Computed values

LAK on r2SCAN geometries run on amorphous InZnO_x (In/Zn = 1/1), O atom (bonded to 1 In and 3 Zn; 3.10 Å from the defect) at interstitial H (charge -1; as a hydroxyl; nearest metals In at 2.6 Å, In at 2.6 Å, Zn at 2.7 Å, In at 2.7 Å and In at 2.9 Å) (remark: such values missed their lab check; a learned potential made the glass; it may ionize in a larger cell; metals trap two of the electrons, and in HSE06 such forms are almost never as stable as charge +1; the sign means little, as η is near 1) finished: nuclear quadrupole coupling constant C_Q of ¹⁷O = -2.48 MHz
ωB97M-V//r2SCAN+rVV10 run on α-cristobalite SiO2(101) with 4.9 single silanols per nm², reaction Hf-O-H* + Hf(NMe2)4 → Hf-O-Hf(NMe2)3* + HNMe2 (next cycle's ligand exchange; following O-H* + HfCl4 → O-HfCl3* + HCl and then O-HfCl3* + H2O → O-HfCl2(OH)* + HCl and then O-HfCl2(OH)* + H2O → O-HfCl(OH)2* + HCl and then O-HfCl(OH)2* + H2O → O-Hf(OH)3* + HCl; the grafted Hf is bonded to one O and one OH of the surface), 1.63 nm² cell (remark: not checked against measurements; other bonds change too) finished: reaction energy ΔE, separated reactants → separated products = -1.63 eV, reaction energy excluding product desorption (separated reactants to adsorbed products) = -3.13 eV, ΔE_des of the gaseous product = 1.50 eV
PBE0-D3(BJ)/SMD//B3LYP-D4 run on reaction HCl + Ge(OH)₃(OSiH₃) → SiH₃(OH) + GeCl(OH)₃ in aqueous solution, undissociated molecules at 1 mol/L in pure water, no explicit solvent (remark: checked against only a few measurements) finished: Gibbs free energy of reaction at 25 °C = -31.1 kJ/mol
r2SCAN+rVV10 run on a shorted capacitor of polar (Pca21) Hf0.5Zr0.5O2 (001) between Ti-ended TiN(111) electrodes, 8 cation planes thick, ordered alloy, rock-salt TiN strained to fit the film, abrupt single-domain model, polarization counted from cubic fluorite, polarized from bottom to top, with one O vacancy between cation planes 1 and 2 from the bottom, on a site that is threefold in the bulk, one per 79 Å², neutral cell (remark: not checked against measurements; the film became distorted at an interface) finished: minimum vacancy–zirconium separation after structural relaxation = 2.12 Å, minimum vacancy–oxygen separation after structural relaxation = 2.42 Å, minimum vacancy–hafnium separation after structural relaxation = 1.86 Å
r2SCAN+rVV10 run on SiH₄ on TiN(111) capped by 1 ML F in the N lattice sites of the next layer, coverage 1.08 per nm², intact (remark: an idealized termination) finished: net Bader charge of the adsorbate = 0.02 e, change in work function on adsorption (ΔΦ) = 0.02 eV
transition-state theory on HSE06-D3(BJ)//r2SCAN+rVV10 run on Cu native-oxide surrogate, Cu₂O(100) with 5.6 bridging OH per square nanometer, H2O adsorbed on a full inhibitor layer of acetic acid (bound by AcOH + OH* → C2H3O2* + H2O; 5.6 per nm²), 1.43 nm² cell, gas at 10 Pa (remark: r2SCAN+rVV10 missed its lab check on layers' densities and losses; the reference surface relaxed to a lower form) finished: log10 θ_mol,eq (fractional, non-reactive) at 250 °C = -10.2
HSE06 on r2SCAN geometries run on amorphous GaZnO_x (Ga/Zn = 2/1), Ga atom (bonded to 4 O; 3.56 Å from the defect) at an O vacancy holding one H (charge -1; as H on metal; the missing O was bonded to 3 Ga; nearest metals Ga at 1.4 Å, Ga at 1.6 Å, Ga at 2.2 Å, Ga at 3.4 Å and Zn at 3.4 Å) (remark: such values missed their lab check; a learned potential made the glass; metals trap two of the electrons, and in HSE06 such forms are almost never as stable as charge +1) finished: C_Q (e²qQ/h) of ⁷¹Ga = -9.3 MHz
r2SCAN+rVV10 with PBEsol's Born charges and ε∞ run on TiO₂ in the rutile structure with In on 1 of the Ti sites and Li on 1 of the interstitial sites in 8 formula units, lowest arrangement found, stress-free, space group P1, the ideal rutile cell's axes a ≤ b, single domain at 0 K and fixed strain (remark: this method missed its lab check; functionals disagree on how polar it is; the cell is polar, so this may be a frozen ferroelectric's response; undoped rutile TiO2 comes out much too soft) finished: Tr(ε_static)/3 = 94.1, static dielectric tensor component εaa = 81.0, total (electronic + ionic) dielectric constant along b = 102, static εr along c = 98.9